First-principles data

Q: What does r²SCAN give for a neutral In-on-Al antisite (site 1 of 3) in InAl3N4 (P21) (32-atom cell, from the pure elements)?
A: The E_form is 3.27 eV.

Q: What does PET-OMAD-S (machine-learned potential) give for Pt7Zn2 (No. 162)?
A: The formation energy from the elements is -0.27 eV per atom.

Task: estimate the r²SCAN result for the Pb4SnSe2Te3(010) surface (No. 44) (12.6 Å slab).
Answer: ionization potential 4.53 eV

Task: estimate the SevenNet-0 (machine-learned potential) result for the KTlS(100) surface (No. 11) (11.1 Å slab).
Answer: surface energy σ 0.09 J m⁻²

Q: What does MS-PBEl give for the W2B3(100) surface (No. 44) (12.1 Å slab) (remark: doubtful: it includes the strain energy of another functional's geometry)?
A: The surface energy σ is 3.41 J m⁻².

Task: estimate the PBEsol result for a Ga_Ag center in φ-AgIn2 (site fraction 1/8).
Answer: ΔE_sub 0.19 eV

Q: What does BEEF-vdW give for a v_Y⁰ center (12-fold site) in Y4RuIr (No. 15) (simulation box of 24 atoms)?
A: The N(E) within ~0.4 eV of E_F is 0.762 states/eV per atom.

Q: What does HISS give for a Va_V⁰ center in TiV2Si6 (No. 21) (simulation box of 36 atoms)?
A: The N(E) within ~0.4 eV of E_F is 0.256 states/eV per atom.

Q: What does PBEsol give for a neutral Rh vacancy in Ca2Rh3P (R-3m) (24-atom cell, from the pure elements)?
A: The E_form is 1.31 eV.

Task: estimate the HSEsol result for the (001) surface of YNiAl3 (Pnma) (5.3 Å film).
Answer: computed energy band gap 0.00 eV

Q: What does HSE06 give for a v_N⁰ center (site 6 of 7) in InGa7N7As (No. 6) (simulation box of 32 atoms)?
A: The N(E) within ~0.4 eV of E_F is 0.080 states/eV per atom.

Task: estimate the HSE06 result for a La_Sc center in perovskite yttrium scandate (25% La doping).
Answer: a-axis length 5.758 Å, lattice constant b 8.376 Å, c 5.467 Å, average nearest-neighbor distance at the 6-coordinate dopant site 2.361 Å and volumetric strain based on volume per atom 8.025 %

Task: estimate the PBEsol result for the Ni4GeSi(100) surface (No. 31) (7.5 Å slab).
Answer: surface energy σ 1.98 J m⁻²

Task: estimate the r²SCAN result for the arsenopyrite-type iridium pernitride(001) surface (9.3 Å slab) (remark: doubtful).
Answer: surface energy σ 0.35 J m⁻²

Task: estimate the r²SCAN+D3(BJ)-ATM result for Ir substituting for Lu in M-type LuTaO4 (C2/c) (1 in 4).
Answer: computed width of the largest electronic gap close to E_F 2.072 eV and computed ε(lowest unoccupied) − ε(highest occupied) 2.072 eV

Q: What does HSE06 give for SnSi2Ge3 (No. 36) (remark: doubtful)?
A: The computed E_g^dir is 0.215 eV.

Task: estimate the optB88-vdW result for Nb2MoSe6 (No. 2).
Answer: N(E) within ~0.4 eV of E_F 0.379 states/eV per atom

Q: What does BEEF-vdW give for the AgCu3(110) surface (No. 123) (5.7 Å slab) (remark: doubtful)?
A: The N(E) within ~0.2 eV of E_F is 0.392 states/eV per atom.

Q: What does r²SCAN+SOC give for a Sr_Mg⁰ center (8-fold site) in Sr4Mg3Al (No. 123) (vs. pure elements, 32 atoms/cell) (remark: doubtful: it includes the strain energy of another functional's geometry)?
A: The E_form is 0.55 eV.

Q: What does PET-OMat-S (machine-learned potential) give for MgLaPd2Zn (No. 119)?
A: The Voigt–Reuss–Hill shear modulus is 14.50 GPa, the Hill-averaged Young's modulus is 40.83 GPa, the C11 is 81.45 GPa, the C12 is 67.05 GPa, the C13 is 67.08 GPa and the C33 is 106.2 GPa.

Q: What does r²SCAN give for the Hf4Pd(110) surface (No. 139) (6.8 Å slab)?
A: The surface energy σ is 1.81 J m⁻².

Q: What does HSE12s give for a Zn_Cu center in Y2AuCuSi2 (No. 187) (site fraction 1/4)?
A: The N(E) within ~0.4 eV of E_F is 0.362 states/eV per atom.

Task: estimate the r²SCAN+rVV10 result for a two-dimensional structure of Ag2TcBr6 (No. 148) (1-layer slab).
Answer: N(E) within ~0.2 eV of E_F 1.255 states/eV per atom

Q: What does HSE06 give for a v_Ti⁰ center (next to 3 Cu, 6 Ga and 4 Ti) in Ti3CuGa3 (No. 12) (vs. pure elements, 42 atoms/cell) (remark: doubtful: it includes the strain energy of another functional's geometry)?
A: The E_form is 2.29 eV.